rhombohedral Mg₂ScWO₆ (R3) by vdW-DF-cx => D(E) averaged from about 0.2 eV below to about 0.2 eV above E_F 0.678 states/eV per atom
tetragonal Nb₈Ru (I4/mmm), uniaxial strain ε = -0.5% along [100] by SG4 => D(E) averaged from about 0.2 eV below to about 0.2 eV above E_F 0.991 states/eV per atom
Nb2TaW6 (C2/m) by WC => D(E) averaged from about 0.2 eV below to about 0.2 eV above E_F 0.423 states/eV per atom
cubic Cu₃AsS₄ (P4̄3m) by MS-B86bl => D(E) averaged from about 0.2 eV below to about 0.2 eV above E_F 0.304 states/eV per atom
tetragonal Y₂NiAl₄Ge₂ (I4/mmm), -1.2% equibiaxial strain in (110) by MS-B86bl (remark: doubtful) => D(E) averaged from about 0.2 eV below to about 0.2 eV above E_F 0.353 states/eV per atom
trigonal Mo₃NbAl₂N₂ (P3m1) by rSCAN => D(E) averaged from about 0.2 eV below to about 0.2 eV above E_F 0.735 states/eV per atom
anti-CdI2-type CTa₂, at 2.5 gigapascals by rev-vdW-DF2 => D(E) averaged from about 0.2 eV below to about 0.2 eV above E_F 0.236 states/eV per atom, Fermi velocity averaged over the Fermi surface 4.627 10⁵ m/s
TiNb2Mo3 (Cmmm), -0.75% biaxial strain in the (010) plane by GGA-PBEsol => D(E) averaged from about 0.2 eV below to about 0.2 eV above E_F 0.983 states/eV per atom, strain energy 1.311 meV/atom, average in-plane normal stress (+ tensile, − compressive) -1.727 GPa
rhombohedral TaNbCN (R3̄m), +3.6% strain along [0001], no Poisson relaxation by r²SCAN => D(E) averaged from about 0.2 eV below to about 0.2 eV above E_F 0.269 states/eV per atom, strain energy 21.76 meV/atom, σ_uniaxial (tensile > 0) 17.36 GPa
cubic perovskite BaMoO3 (Pm-3m) by HSE => D(E) averaged from about 0.2 eV below to about 0.2 eV above E_F 0.302 states/eV per atom, polycrystalline shear modulus in the Voigt-Reuss-Hill approximation 107.2 GPa, E_VRH 273.4 GPa, elastic constant C11 370.8 GPa, elastic constant C12 118.0 GPa, elastic constant C44 96.05 GPa [experiment: shear modulus 94 GPa (cubic perovskite)]
Co4AgAl5 (P4/mmm) by PBEsol+SOC (remark: doubtful) => D(E) averaged from about 0.2 eV below to about 0.2 eV above E_F 0.507 states/eV per atom
orthorhombic BeHgGe₂N₄ (C222) by GGA-PBEsol => D(E) averaged from about 0.2 eV below to about 0.2 eV above E_F 0.158 states/eV per atom